Relaxed structures from a DFT study of interstitial O near the interface of amorphous Al2O3 on amorphous SiO2

They can include metastable forms and reference structures, such as a clean host or a free molecule. Learned potentials proposed many of the starting structures, and made any amorphous part.

A periodic cell (Al52O149Si35, charge +2), relaxed in r2SCAN:
236
Lattice="11 0 0 0 11 0 0 0 24.3453" pbc="T T T"
Al 2.412 8.359 0.041
Al 5.358 0.985 0.143
Al 2.5 2.898 0.143
O 2.872 6.324 0.181
Si 7.145 7.401 0.239
O 1.056 1.928 0.377
Si 8.922 5.139 0.396
O 4.216 8.666 0.361
O 4.058 2.125 0.518
Al 6.011 4.79 0.548
O 2.403 10.255 0.56
Al 0.914 0.18 0.73
Al 10.53 2.794 0.829
O 7.67 4.338 1.124
O 9.421 1.546 1.161
O 6.082 6.518 1.159
Al 9.868 7.757 1.236
O 8.105 8.286 1.259
O 9.602 6.019 1.623
Al 3.852 9.997 1.58
O 1.861 7.952 1.694
O 5.154 0.177 1.758
O 2.64 3.698 1.785
Al 2.397 6.273 1.921
O 5.454 4.053 2.032
Al 4.175 2.918 2.176
O 10.947 3.564 2.37
O 0.637 10.822 2.477
Al 8.495 1.258 2.551
O 10.534 8.512 2.616
Al 7.423 9.08 2.826
O 7.497 10.825 2.814
Al 5.434 6.765 2.878
Al 1.281 9.147 2.891
Al 7.123 4.079 2.956
Al 10.341 5.14 2.991
O 5.819 8.446 2.952
O 7.085 2.252 3.134
O 1.245 5.528 3.06
O 3.064 9.868 3.138
Al 1.524 3.661 3.224
O 3.705 6.398 3.154
Al 5.934 0.826 3.299
O 4.414 1.958 3.641
O 8.755 4.387 3.657
Al 0.314 0.809 3.885
O 9.63 1.379 3.917
O 1.613 1.979 3.923
O 6.33 5.556 3.885
O 8.407 8.437 4.115
O 10.12 6.29 4.296
Al 10.214 8.026 4.354
O 2.814 4.016 4.466
O 0.981 8.567 4.567
Al 2.941 5.753 4.715
Al 3.838 10.243 4.658
O 5.521 10.819 4.759
Al 3.137 2.265 4.963
Al 9.452 2.419 5.329
O 10.842 3.485 5.332
Al 9.1 5.191 5.317
O 0.185 10.893 5.449
O 3.538 8.738 5.486
O 2.97 0.503 5.575
Al 6.213 5.883 5.68
Al 7.852 8.162 5.789
O 4.342 5.772 5.85
O 8.351 3.61 6.011
O 7.939 6.34 5.958
O 1.945 6.529 6.045
O 6.072 7.674 6.031
Al 1.904 8.303 6.052
O 9.821 8.362 6.204
O 7.862 9.961 6.257
Al 9.611 10.444 6.421
Al 6.334 10.856 6.381
Al 1.559 0.147 6.565
O 9.442 1.28 6.664
O 3.485 2.887 6.735
O 10.229 5.596 6.678
Al 4.58 8.177 6.762
O 6.549 1.5 6.855
O 6.067 4.424 6.862
Al -0.001 4.099 6.951
Al 4.342 4.424 7.04
Al 7.168 3.081 7.168
O 1.75 9.599 7.365
O 5.353 9.705 7.366
O 1.181 1.516 7.595
O 1.544 4.404 7.62
Al 9.959 7.039 7.636
Al 2.156 6.122 7.872
O 3.291 7.729 7.96
Al 2.277 2.868 8.127
O 10.016 10.561 8.159
Al 10.461 1.364 8.263
O 10.205 3.182 8.292
O 0.588 7.025 8.445
O 3.706 5.128 8.54
O 8.787 8.184 8.545
O 8.922 5.752 8.778
O 7.51 3.431 8.936
O 4.846 2.673 9.049
Al 2.638 9.287 8.996
Al 5.831 9.313 9.03
O 5.372 1.41 9.057
Al 8.846 9.801 9.206
Al 9.143 4.105 9.339
O 7.142 10.43 9.346
Al 7.911 6.976 9.443
O 6.273 7.669 9.504
O 4.308 9.559 9.745
O 2.003 2.807 9.873
O 2.357 10.887 9.909
Al 6.101 3.703 9.952
O 10.854 1.101 10.092
O 1.81 5.54 10.249
Al 0.745 6.979 10.233
Al 6.706 0.896 10.418
Al 3.69 5.384 10.369
O 1.967 8.272 10.395
O 5.563 5.228 10.497
Al 1.604 1.274 10.735
O 8.362 1.339 10.71
O 9.44 9.95 10.802
O 9.805 4.151 10.938
Si 9.677 0.496 11.118
O 10.323 7.305 11.112
Al 3.83 10.604 11.111
O 6.085 2.528 11.224
O 7.823 6.7 11.161
Al 5.912 6.907 11.232
O 4.049 6.959 11.184
Al 1.512 3.972 11.284
O 5.667 0.027 11.633
O 3.338 4.146 11.726
Si 2.921 8.017 11.767
O 3.052 0.974 11.985
O 0.942 2.374 12.121
Si 9.12 7.1 12.147
O 3.499 9.372 12.296
O 7.638 4.098 12.433
Si 9.248 4.334 12.458
O 10.145 0.683 12.644
Si 6.506 3.028 12.741
O 0.897 4.879 12.654
O 1.942 7.271 12.781
O 6.052 7.723 12.758
O 9.393 5.811 13.066
O 8.619 8.27 13.122
Si 6.039 0.248 13.266
Si 10.813 2.017 13.287
Si 3.701 3.988 13.348
O 6.903 1.626 13.435
O 5.309 3.846 13.448
O 9.783 3.218 13.454
Si 3.205 1.058 13.623
Si 1.614 5.919 13.627
Si 7.109 8.42 13.743
O 6.866 10.028 13.834
O 4.655 0.495 14.024
O 3.073 2.636 13.976
O 3.055 5.264 14.101
O 2.152 0.157 14.429
O 0.202 1.709 14.806
O 0.656 6.365 14.815
O 7.044 7.833 15.24
Si 1.093 0.608 15.575
O 0.256 10.368 16.134
Si 10.952 6.527 16.238
O 10.316 8.005 16.441
O 9.765 5.444 16.467
O 1.853 1.308 16.792
Si 6.846 7.895 16.84
O 5.378 7.322 17.212
O 1.105 6.306 17.335
Si 10.674 9.358 17.251
O 7.059 9.464 17.308
O 8.116 1.227 17.605
O 1.716 3.751 17.646
O 7.778 6.777 17.553
Si 8.799 5.548 17.77
O 3.173 8.319 17.908
O 8.132 4.055 17.974
O 9.428 10.019 18.019
Si 1.878 2.223 18.101
Si 7.946 10.626 18.074
Si 1.854 5.236 18.259
O 3.41 5.694 18.268
Si 4.204 7.119 18.277
O 0.687 9.004 18.447
Si 7.974 2.554 18.595
O 3.301 2.004 18.849
O 9.71 6.073 19.016
Si 2.185 8.997 18.986
O 0.742 1.729 19.181
O 2.622 10.509 19.244
O 6.5 2.306 19.261
O 7.291 10.791 19.563
O 1.097 5.202 19.707
O 9.038 2.459 19.843
O 4.713 7.278 19.826
Si 3.324 0.783 19.914
O 4.824 0.396 20.242
Si 6.321 0.955 20.163
Si 10.667 5.732 20.278
O 2.326 8.115 20.344
Si 0.791 1.403 20.782
Si 3.663 7.516 21.047
O 9.722 4.71 21.1
O 2.367 1.214 21.178
Si 9.571 3.137 21.225
O 10.931 0.127 21.264
O 0.003 6.828 21.385
O 0.067 2.607 21.58
O 6.615 1.348 21.678
O 3.36 6.184 21.901
O 4.304 8.609 22.053
O 9.932 8.976 22.102
O 8.559 2.827 22.446
Si 10.095 10.52 22.526
Si 0.026 7.874 22.594
O 8.657 0.212 22.746
Si 7.707 1.508 22.84
O 1.533 8.355 22.918
O 2.484 4.052 23.248
Si 3.427 5.346 23.277
Si 5.069 9.126 23.344
O 5.138 10.699 23.39
O 6.492 8.357 23.502
O 4.958 4.894 23.579
O 8.032 6.224 23.872
O 10.835 10.518 23.946
O 10.491 7.392 24.042
O 6.879 1.736 24.207
O 10.025 4.155 24.194

A periodic cell (Al52O149Si35), relaxed in r2SCAN:
236
Lattice="11 0 0 0 11 0 0 0 24.3453" pbc="T T T"
Al 2.389 8.385 0.044
Al 5.367 0.98 0.147
Al 2.504 2.889 0.144
O 2.876 6.313 0.194
Si 7.147 7.399 0.249
O 1.052 1.929 0.367
Si 8.92 5.135 0.402
O 4.198 8.671 0.35
O 4.069 2.124 0.516
Al 6.01 4.787 0.565
O 2.393 10.27 0.562
Al 0.892 0.186 0.742
Al 10.525 2.792 0.837
O 7.667 4.331 1.126
O 9.435 1.532 1.171
O 6.082 6.515 1.163
Al 9.873 7.743 1.246
O 8.111 8.285 1.26
O 9.58 6.012 1.635
Al 3.844 10.001 1.582
O 1.863 7.966 1.696
O 5.158 0.166 1.752
O 2.639 3.683 1.773
Al 2.394 6.286 1.932
O 5.448 4.06 2.046
Al 4.173 2.918 2.185
O 10.941 3.555 2.376
O 0.627 10.827 2.489
Al 8.502 1.261 2.562
O 10.534 8.51 2.621
Al 7.426 9.081 2.833
O 7.503 10.824 2.808
Al 5.439 6.761 2.89
O 5.822 8.442 2.93
Al 1.272 9.152 2.905
Al 7.136 4.075 2.977
Al 10.324 5.13 3.006
O 1.234 5.523 3.027
O 7.078 2.248 3.109
O 3.055 9.87 3.135
Al 1.522 3.666 3.214
O 3.707 6.405 3.163
Al 5.936 0.821 3.306
O 4.416 1.944 3.635
O 8.76 4.354 3.681
Al 0.311 0.825 3.899
O 9.622 1.382 3.937
O 1.627 1.977 3.901
O 6.342 5.561 3.89
O 8.408 8.438 4.117
O 10.122 6.286 4.292
O 2.833 4.018 4.424
Al 10.218 8.009 4.364
O 0.985 8.562 4.573
Al 2.975 5.739 4.737
Al 3.83 10.238 4.656
O 5.516 10.772 4.723
Al 3.14 2.27 4.96
Al 9.122 5.202 5.342
Al 9.453 2.433 5.354
O 10.885 3.444 5.36
O 3.536 8.729 5.474
O 0.194 10.898 5.453
O 2.968 0.501 5.568
Al 6.229 5.879 5.693
Al 7.862 8.172 5.796
O 4.359 5.743 5.867
O 7.956 6.356 5.977
O 1.958 6.517 6.038
O 6.074 7.673 6.016
O 8.395 3.642 6.06
Al 1.909 8.292 6.058
O 9.828 8.36 6.206
O 7.868 9.964 6.262
Al 9.615 10.459 6.433
Al 6.339 10.888 6.35
Al 1.564 0.154 6.571
O 6.574 1.548 6.602
O 9.467 1.286 6.686
O 3.474 2.892 6.696
O 10.268 5.587 6.688
Al 4.588 8.187 6.752
O 6.104 4.441 6.855
Al 0.017 4.087 6.975
Al 7.156 3.053 7.139
Al 4.388 4.378 7.077
O 5.358 9.716 7.339
O 1.751 9.6 7.361
O 1.209 1.509 7.626
O 1.567 4.385 7.646
Al 9.96 7.016 7.636
Al 2.171 6.103 7.859
O 3.289 7.737 7.94
Al 2.343 2.853 8.156
O 10.024 10.556 8.172
Al 10.472 1.37 8.274
O 10.216 3.183 8.327
O 0.599 7.02 8.441
O 3.721 5.153 8.538
O 8.8 8.18 8.551
O 8.905 5.743 8.78
O 7.484 3.402 8.919
O 4.769 2.768 9.011
Al 2.636 9.29 8.988
Al 5.828 9.334 9.006
O 5.319 1.379 9.141
Al 8.837 9.803 9.209
Al 9.097 4.086 9.334
O 7.141 10.429 9.335
Al 7.899 6.974 9.426
O 6.268 7.679 9.488
O 4.301 9.554 9.724
O 1.972 2.81 9.893
Al 6.026 3.669 9.894
O 2.341 10.887 9.905
O 10.832 1.102 10.11
Al 0.757 6.974 10.221
O 1.826 5.541 10.256
Al 6.633 0.95 10.365
Al 3.707 5.38 10.366
O 1.971 8.271 10.39
O 5.578 5.229 10.494
Al 1.584 1.273 10.733
O 8.318 1.336 10.691
O 9.424 9.957 10.812
O 9.694 4.145 10.961
Si 9.63 0.511 11.116
O 10.346 7.319 11.117
Al 3.851 10.648 11.062
O 7.831 6.729 11.152
Al 5.917 6.908 11.216
O 4.056 6.965 11.178
O 6.104 2.589 11.252
Al 1.528 3.971 11.284
O 5.668 0.043 11.636
O 3.341 4.152 11.744
Si 2.937 8.037 11.752
O 3.042 0.985 11.975
O 0.927 2.375 12.133
Si 9.128 7.123 12.134
O 3.509 9.404 12.258
Si 9.212 4.359 12.495
O 10.081 0.72 12.648
O 7.61 4.151 12.605
O 0.898 4.902 12.634
Si 6.488 3.048 12.772
O 1.981 7.294 12.798
O 6.052 7.72 12.751
O 9.405 5.846 13.068
O 8.617 8.291 13.115
Si 6.032 0.257 13.255
Si 10.79 2.033 13.286
Si 3.679 3.98 13.364
O 6.887 1.635 13.455
O 9.807 3.265 13.488
O 5.276 3.829 13.504
Si 3.194 1.053 13.607
Si 1.613 5.933 13.61
Si 7.104 8.428 13.731
O 6.846 10.031 13.844
O 4.644 0.5 14.02
O 3.036 2.626 13.983
O 3.031 5.255 14.122
O 2.142 0.146 14.418
O 0.177 1.688 14.804
O 0.65 6.382 14.798
O 7.042 7.83 15.231
Si 1.086 0.6 15.562
O 0.263 10.359 16.141
Si 10.956 6.525 16.227
O 10.318 7.999 16.444
O 9.774 5.438 16.464
O 1.848 1.31 16.775
Si 6.848 7.885 16.83
O 5.38 7.309 17.21
O 1.115 6.297 17.316
Si 10.676 9.349 17.256
O 7.061 9.456 17.301
O 7.783 6.769 17.541
O 8.128 1.22 17.597
O 1.706 3.744 17.651
Si 8.81 5.549 17.771
O 3.176 8.313 17.904
O 8.15 4.051 17.977
O 9.43 10.01 18.021
Si 1.869 2.211 18.094
Si 7.948 10.62 18.066
Si 1.849 5.231 18.258
O 3.408 5.685 18.267
Si 4.204 7.111 18.272
O 0.69 8.992 18.45
Si 7.984 2.546 18.594
O 3.297 1.996 18.833
O 9.722 6.089 19.009
Si 2.189 8.985 18.985
O 0.742 1.702 19.17
O 6.503 2.304 19.243
O 2.629 10.498 19.235
O 7.286 10.788 19.55
O 1.091 5.203 19.702
O 9.043 2.436 19.841
O 4.713 7.263 19.824
Si 3.324 0.777 19.903
O 4.825 0.402 20.226
Si 6.325 0.96 20.156
Si 10.658 5.728 20.286
O 2.333 8.104 20.341
Si 0.788 1.391 20.78
Si 3.667 7.51 21.049
O 9.7 4.7 21.08
O 2.37 1.211 21.166
Si 9.578 3.126 21.222
O 10.942 0.112 21.264
O 0.006 6.807 21.402
O 0.084 2.617 21.555
O 6.621 1.338 21.669
O 3.373 6.181 21.911
O 4.323 8.61 22.037
O 9.934 8.957 22.11
O 8.58 2.805 22.447
Si 10.101 10.499 22.525
Si 0.027 7.863 22.61
O 8.658 0.19 22.73
Si 7.716 1.491 22.829
O 1.541 8.345 22.91
O 2.501 4.042 23.243
Si 3.433 5.345 23.292
Si 5.064 9.126 23.345
O 5.132 10.698 23.384
O 6.484 8.353 23.513
O 4.968 4.894 23.585
O 8.029 6.222 23.875
O 10.839 10.512 23.944
O 10.512 7.372 24.063
O 6.887 1.721 24.194
O 10.025 4.156 24.2

A periodic cell (Al52O149Si35, charge -2), relaxed in r2SCAN:
236
Lattice="11 0 0 0 11 0 0 0 24.3453" pbc="T T T"
Al 1.872 9.204 0.026
Al 5.391 1.057 0.085
Al 2.475 2.862 0.067
O 0.902 2.07 0.244
O 3.811 9.013 0.246
O 2.984 6.162 0.338
Si 6.992 7.497 0.298
O 4.127 2.228 0.418
Si 8.745 5.228 0.399
Al 5.866 4.884 0.635
Al 10.463 2.928 0.837
O 2.238 10.823 0.795
Al 0.511 0.517 1.112
O 7.531 4.417 1.148
O 5.954 6.599 1.215
Al 9.805 7.798 1.221
O 8.04 8.349 1.244
O 9.71 1.418 1.331
O 9.444 6.075 1.623
O 1.71 8.279 1.571
Al 3.703 10.234 1.618
O 5.14 0.257 1.689
O 2.571 3.557 1.703
Al 2.315 6.605 1.871
Al 4.13 2.928 2.141
O 5.338 4.151 2.117
O 10.843 3.602 2.411
Al 8.537 1.227 2.63
O 10.431 8.591 2.602
O 1.124 5.629 2.737
O 7.483 10.829 2.732
O 0.475 0.03 2.815
O 7.078 2.286 2.919
Al 7.404 9.096 2.884
Al 7.065 4.131 3.009
Al 10.248 5.203 2.96
Al 5.371 6.841 2.972
O 5.787 8.508 2.962
Al 1.163 9.376 2.955
Al 1.525 3.794 3.093
Al 5.93 0.897 3.237
O 3.601 6.617 3.183
O 3.028 9.949 3.191
O 4.404 2.003 3.606
O 8.685 4.396 3.731
O 1.638 2.13 3.875
O 6.325 5.64 3.929
O 9.38 1.282 4.136
O 8.35 8.331 4.125
Al 0.174 1.236 4.312
O 2.761 4.178 4.335
O 10.135 6.26 4.314
Al 10.177 7.995 4.332
O 0.951 8.564 4.502
O 5.556 10.861 4.645
Al 3.862 10.328 4.689
Al 3.068 5.831 4.753
Al 3.115 2.393 4.947
Al 9.105 5.144 5.389
O 10.765 2.756 5.524
O 3.563 8.795 5.54
O 2.959 0.564 5.571
O 0.224 10.918 5.591
Al 8.965 2.114 5.678
O 4.414 5.732 5.816
Al 6.221 5.878 5.795
Al 7.908 8.163 5.873
Al 1.879 8.335 5.944
O 7.131 1.697 6.008
O 1.982 6.589 6.014
O 8.009 6.333 6.094
O 6.122 7.695 6.135
O 8.028 9.967 6.135
Al 6.604 0.035 6.165
O 9.897 8.28 6.167
O 8.513 3.694 6.341
Al 1.627 0.141 6.641
O 3.489 2.962 6.621
O 10.434 5.391 6.613
Al 9.748 10.331 6.569
Al 4.741 8.522 6.806
O 6.047 4.423 6.931
O 9.415 1.075 7.03
Al 10.889 3.73 6.98
O 5.577 10.032 7.145
Al 4.295 4.505 7.243
O 1.762 9.49 7.33
Al 7.119 3.035 7.375
O 1.485 4.151 7.603
Al 9.947 6.867 7.554
Al 1.801 5.867 7.685
O 1.308 1.391 7.794
Al 2.484 2.798 8.291
O 3.465 5.844 8.26
O 0.582 7.008 8.348
O 10.253 10.295 8.287
O 8.738 8.083 8.38
O 4.038 8.653 8.439
Al 10.544 1.213 8.459
O 10.22 3.026 8.477
O 6.234 1.991 8.568
O 9.204 5.794 8.855
Al 5.731 9.499 8.918
O 4.083 3.63 8.963
O 7.543 3.891 9.037
Al 2.492 9.339 8.997
O 7.303 10.336 9.123
Al 8.899 9.639 9.21
Al 7.87 6.881 9.332
Al 9.205 4.108 9.427
O 6.297 7.779 9.501
Al 5.868 3.513 9.638
O 4.953 10.915 9.607
Al 6.576 0.845 9.993
O 1.849 2.676 9.984
O 2.404 10.788 9.985
Al 3.676 5.223 10.07
Al 0.699 6.853 10.141
O 1.69 5.388 10.185
O 10.831 0.92 10.26
O 5.542 5.175 10.317
O 1.924 8.169 10.277
O 8.259 1.269 10.612
Al 1.581 1.162 10.847
O 9.332 9.847 10.869
O 10.01 4.087 11.004
O 3.994 6.808 11.036
O 5.885 2.46 11.076
O 7.84 6.62 11.065
Al 5.856 6.827 11.065
O 10.371 7.261 11.142
Al 4.078 10.762 11.096
Si 9.501 0.414 11.156
Al 1.415 3.913 11.291
Si 2.96 7.926 11.582
O 3.269 4.107 11.681
O 5.827 10.978 11.764
O 3.699 9.269 11.893
O 3.102 0.93 12.048
Si 9.09 7.034 12.075
O 7.703 3.952 12.219
O 0.913 2.237 12.27
Si 9.268 4.269 12.447
Si 6.477 2.976 12.506
O 6.024 7.698 12.605
O 9.898 0.677 12.71
O 0.931 4.871 12.706
O 2.037 7.323 12.752
O 9.33 5.76 13.044
O 8.579 8.195 13.074
Si 3.755 4.01 13.234
Si 6.147 0.249 13.308
Si 10.704 1.937 13.331
O 5.367 3.889 13.284
O 6.916 1.688 13.411
O 9.788 3.228 13.545
Si 1.711 5.946 13.566
Si 7.051 8.374 13.626
Si 3.315 1.097 13.662
O 6.897 9.977 13.943
O 3.189 2.673 13.998
O 3.148 5.291 14.047
O 4.738 0.483 14.095
O 2.242 0.215 14.491
O 0.781 6.429 14.793
O 0.095 1.57 14.857
O 6.91 7.66 15.095
Si 1.117 0.579 15.578
O 0.395 10.249 16.106
Si 0.048 6.482 16.195
O 9.875 5.373 16.41
O 10.386 7.933 16.504
Si 6.858 7.799 16.685
O 1.776 1.304 16.85
O 7.177 9.381 17.048
Si 10.754 9.316 17.242
O 1.179 6.244 17.315
O 5.42 7.316 17.267
O 7.813 6.684 17.382
O 8.141 1.184 17.517
Si 8.847 5.488 17.663
O 1.76 3.71 17.821
O 8.161 3.996 17.886
O 9.482 10.012 17.938
Si 7.972 10.549 17.876
O 3.228 8.356 17.962
Si 1.92 2.157 18.181
Si 1.901 5.237 18.318
O 3.454 5.702 18.318
Si 4.245 7.136 18.328
Si 8.08 2.495 18.534
O 0.75 9.078 18.488
O 3.389 1.906 18.827
O 9.707 6.039 18.938
Si 2.235 8.998 19.061
O 0.861 1.609 19.311
O 7.186 10.598 19.294
O 6.71 2.213 19.389
O 2.75 10.454 19.485
O 9.257 2.463 19.673
O 1.114 5.303 19.747
O 4.726 7.274 19.886
Si 3.441 0.802 20.014
Si 6.495 0.782 20.15
Si 10.641 5.788 20.239
O 2.299 8.015 20.343
O 4.944 0.513 20.399
Si 0.937 1.412 20.934
Si 9.613 3.14 21.117
O 9.769 4.716 21.06
Si 3.652 7.522 21.099
O 2.539 1.368 21.265
O 10.834 6.966 21.3
O 0.313 0.073 21.585
O 7.14 0.708 21.602
O 0.062 2.59 21.596
O 3.372 6.237 22
O 4.25 8.737 21.973
O 8.434 2.86 22.179
O 9.863 9.102 22.258
Si 10.931 7.898 22.601
Si 7.883 1.47 22.794
Si 10.344 10.538 22.776
O 1.431 8.443 22.884
O 9.166 0.554 23.12
O 2.507 4.041 23.18
Si 4.849 9.279 23.343
O 5.048 10.847 23.278
Si 3.438 5.345 23.36
O 4.996 4.883 23.538
O 6.236 8.47 23.647
O 7.867 6.328 23.88
O 10.42 7.331 24.025
O 6.946 1.721 24.067
O 9.782 4.173 24.182
O 0.07 10.269 24.234

A periodic cell (Al52O149Si35, charge -2), relaxed in r2SCAN:
236
Lattice="11 0 0 0 11 0 0 0 24.3453" pbc="T T T"
Al 2.367 8.574 0.127
Al 5.368 0.836 0.232
Al 2.537 2.753 0.15
O 2.907 6.056 0.249
Si 7.16 7.305 0.245
O 1.053 1.831 0.389
Si 8.918 5.045 0.44
O 4.197 8.534 0.37
O 4.115 2.03 0.553
Al 5.984 4.683 0.56
O 2.533 10.25 0.75
Al 1.005 0.112 0.882
Al 10.523 2.689 0.882
O 7.643 4.249 1.118
O 6.076 6.422 1.122
O 9.418 1.437 1.204
Al 9.856 7.662 1.309
O 8.08 8.201 1.289
O 9.573 5.926 1.671
O 1.813 7.903 1.679
O 5.206 0.035 1.822
O 2.607 3.514 1.765
Al 2.345 6.218 1.899
Al 4.175 9.599 1.925
O 5.406 4.025 2.062
Al 4.162 2.844 2.231
O 10.9 3.432 2.424
Al 8.477 1.201 2.603
O 0.668 10.729 2.596
O 5.656 8.439 2.708
O 10.498 8.42 2.695
Al 5.404 6.662 2.83
O 1.181 5.418 2.936
Al 7.36 9.014 2.869
O 7.523 10.744 2.883
Al 7.12 4.037 2.996
Al 1.288 9.031 3.016
O 7.042 2.193 3.065
Al 10.307 5.035 3.067
O 3.68 6.347 3.101
Al 1.509 3.567 3.191
O 3.098 9.568 3.333
Al 5.904 0.764 3.398
O 4.412 1.859 3.657
O 8.737 4.289 3.681
O 6.391 5.586 3.83
Al 0.271 0.754 3.971
O 9.585 1.332 3.99
O 1.549 1.932 4.025
O 8.266 8.255 4.14
O 2.835 3.91 4.327
O 10.171 6.159 4.409
Al 10.147 7.895 4.423
O 5.467 10.501 4.615
Al 3.055 5.609 4.691
O 0.913 8.472 4.663
Al 3.8 9.979 4.927
Al 3.17 2.207 5.004
Al 9.33 2.367 5.411
O 10.66 3.539 5.416
Al 9.133 5.063 5.433
O 0.16 10.865 5.511
O 2.977 0.418 5.593
O 4.502 5.398 5.613
Al 6.235 5.798 5.744
O 7.939 6.247 5.916
O 2.024 6.326 5.91
Al 7.832 8.056 5.91
O 3.451 8.535 5.88
O 6.491 1.477 6.029
O 8.197 3.547 6.025
Al 1.712 8.101 6.208
O 9.781 8.281 6.229
O 7.922 9.912 6.167
Al 6.384 10.78 6.167
O 6.041 7.521 6.33
Al 9.619 10.42 6.49
Al 1.554 0.182 6.601
O 3.559 2.86 6.68
O 9.442 1.26 6.77
Al 6.903 2.852 6.981
Al 0.012 4.021 7.047
O 10.071 5.493 6.989
O 6.092 4.459 7.141
Al 4.326 4.527 7.186
Al 4.564 8.07 7.222
O 5.422 9.78 7.184
O 1.676 9.671 7.408
O 1.19 1.554 7.641
O 1.628 4.297 7.571
Al 10.186 7.108 7.739
O 0.962 7.417 7.792
Al 2.032 5.994 7.851
O 3.809 6.277 7.962
Al 2.523 2.87 8.228
O 9.998 10.461 8.229
Al 10.442 1.373 8.343
O 10.177 3.216 8.419
O 8.726 7.97 8.547
O 6.788 2.487 8.688
O 3.906 8.834 8.779
O 4.039 3.931 8.905
Al 5.57 9.743 8.943
Al 2.273 9.406 9.063
O 7.198 10.524 9.111
O 7.857 5.074 9.19
Al 8.736 9.684 9.214
Al 9.549 4.576 9.391
O 10.399 6.145 9.36
Al 7.636 6.869 9.428
O 4.917 0.36 9.469
Al 6.29 4.01 9.528
O 6.206 7.999 9.579
O 1.929 5.573 9.809
O 1.834 2.779 9.89
Al 6.584 1.128 10.002
O 2.299 10.928 9.969
Al 3.79 5.367 10.098
O 10.765 1.079 10.167
O 5.611 5.475 10.325
O 1.766 8.203 10.4
Al 0.585 6.742 10.581
O 8.215 1.44 10.727
Al 1.488 1.305 10.795
O 9.245 10.001 10.84
Al 3.999 0.019 10.933
O 5.937 2.826 10.935
O 10.031 4.184 11.045
Si 9.475 0.555 11.12
Al 1.474 4.06 11.117
O 3.946 6.927 11.157
O 7.849 6.969 11.17
Al 5.793 7.149 11.178
O 10.444 7.665 11.534
O 3.237 4.223 11.616
Si 2.943 8.139 11.591
O 5.753 0.253 11.668
O 3.768 9.467 11.682
O 3.009 1.093 11.99
O 1.02 5.567 12.112
O 0.904 2.536 12.211
O 7.664 4.182 12.238
Si 9.075 7.301 12.231
Si 6.418 3.213 12.439
Si 9.23 4.444 12.446
O 10.004 0.833 12.641
O 5.954 7.93 12.738
O 2.2 7.723 12.98
O 9.313 5.915 13.064
Si 6.075 0.461 13.228
Si 3.677 4.121 13.186
O 5.287 4.101 13.23
O 6.803 1.918 13.349
Si 10.72 2.129 13.29
O 8.526 8.369 13.305
Si 1.68 6.263 13.447
O 9.803 3.416 13.54
Si 3.24 1.204 13.604
Si 6.987 8.61 13.751
O 2.944 5.358 13.946
O 6.858 10.235 13.905
O 4.665 0.609 14.024
O 3.142 2.785 13.955
O 2.171 0.299 14.408
O 0.616 6.405 14.642
O 0.108 1.721 14.808
O 6.804 7.952 15.231
Si 1.064 0.651 15.526
Si 10.997 6.517 16.114
O 0.317 10.335 16.062
O 9.835 5.426 16.438
O 10.375 7.987 16.401
O 1.761 1.317 16.805
Si 6.822 7.914 16.823
O 1.189 6.266 17.169
Si 10.731 9.347 17.194
O 5.418 7.294 17.34
O 7.086 9.468 17.324
O 7.831 6.781 17.409
O 8.16 1.241 17.589
O 1.704 3.733 17.692
Si 8.845 5.572 17.724
O 9.48 10.028 17.941
O 8.192 4.068 17.975
O 3.215 8.325 17.982
Si 7.998 10.632 18.04
Si 1.861 2.199 18.124
Si 1.846 5.247 18.218
O 3.407 5.679 18.274
Si 4.211 7.097 18.353
O 0.727 9.003 18.413
Si 8.028 2.559 18.597
O 3.316 1.95 18.798
O 9.701 6.143 18.993
Si 2.193 8.975 19.045
O 0.775 1.704 19.246
O 6.563 2.305 19.282
O 2.622 10.478 19.366
O 7.36 10.783 19.533
O 1.062 5.287 19.646
O 9.095 2.431 19.832
Si 3.365 0.784 19.925
O 4.677 7.194 19.912
O 4.878 0.403 20.188
Si 6.391 0.933 20.162
Si 10.634 5.765 20.276
O 2.294 8.052 20.377
Si 0.858 1.426 20.863
O 9.694 4.697 21.036
Si 3.608 7.435 21.125
O 2.461 1.3 21.194
Si 9.576 3.127 21.234
O 0.108 0.115 21.404
O 10.98 6.801 21.436
O 0.08 2.632 21.598
O 6.703 1.2 21.685
O 3.319 6.089 21.951
O 4.282 8.548 22.078
O 10.006 8.981 22.157
O 8.53 2.815 22.422
Si 10.227 10.497 22.641
Si 0.043 7.836 22.674
O 8.814 0.246 22.819
Si 7.75 1.456 22.874
O 1.571 8.28 22.983
O 2.564 3.855 23.197
Si 3.444 5.196 23.311
Si 5.061 9.024 23.384
O 5.181 10.591 23.41
O 5.009 4.782 23.523
O 6.487 8.246 23.498
O 8.073 6.148 23.882
O 10.483 7.349 24.102
O 10.966 10.411 24.058
O 6.874 1.628 24.207
O 10.02 4.056 24.237
